DFT results

crystal  space group  method  CBM effective mass [m0]  expt.
monoclinic Rb$_3$Nd$_2$AcSe$_6$  C2/m, No. 12  r2SCAN+rVV10  0.56  -
tetragonal zinc oxide (ZnO)  I4cm, No. 108  r²SCAN  0.24  ZnO (wurtzite, P63mc): electron mass = 0.28 m_e (isotropic)
monoclinic Sr$_2$PdHfO$_6$  P2$_1$/c, No. 14  r²SCAN  0.54  -
orthorhombic RbLiSm$_2$S$_4$  Cmcm, No. 63  r2SCAN+rVV10  0.57  -